bcc Mo(110) / D022 Al3Ta(112) junction, lowest layer listed first, 12 and 3 surface cells matched, strain within 1%, close-packed rows parallel by RPBE (remark: the same calculation in r2SCAN missed its lab check; an idealized interface) → work of adhesion between bottom Mo and top Al3Ta 3.71 J/m^2
stack of fcc copper (111) topped by Re2Al (103) in its C11b phase, stacking from bottom to top, 18:5 coincidence cell, strain ≤ 1.5%, close-packed rows rotated by 3° from one crystal to the next by r2SCAN meta-GGA (remark: this method missed its lab check; an idealized interface; it has moments that may be an artifact) → work of adhesion between bottom Cu and top Re2Al 3.48 J/m^2